Simulation summary

[r2SCAN] MnCo2Ir2ZnGa2 (P4mm, tetragonal): electronic DOS in a window of about ±0.2 eV centered on the Fermi energy = 0.490 states/eV per atom, spin polarization near E_F = -6.69 %, maximum local spin moment = 3.482 μ_B